intermediate of the gas-phase ligand exchange Sc(Me-amd)3 + BH3 → ScH(Me-amd)2 + BH2N(C(CH3)(NCH3))(CH3), singlet, with both the old and the new bonds; Me-amd: N,N'-dimethylacetamidinate by ωB97X-D3(BJ) -> Sc-N distance (bond that the reaction breaks) 2.20 Å, Sc-N Mayer bond order (bond that the reaction breaks) 0.43, B-H distance (bond that the reaction breaks) 1.25 Å, B-H Mayer bond order (bond that the reaction breaks) 0.75, Sc-H distance (bond that the reaction forms) 2.11 Å, Sc-H Mayer bond order (bond that the reaction forms) 0.22
intermediate of the gas-phase ligand exchange Sc(Me-amd)Cp2 + BH3 → ScHCp2 + BH2N(C(CH3)(NCH3))(CH3), singlet, with both the old and the new bonds; Me-amd: N,N'-dimethylacetamidinate by ωB97X-D3(BJ) -> Sc-N distance (bond that the reaction breaks) 2.21 Å, Sc-N Mayer bond order (bond that the reaction breaks) 0.58, B-H distance (bond that the reaction breaks) 1.27 Å, B-H Mayer bond order (bond that the reaction breaks) 0.69, Sc-H distance (bond that the reaction forms) 2.02 Å, Sc-H Mayer bond order (bond that the reaction forms) 0.31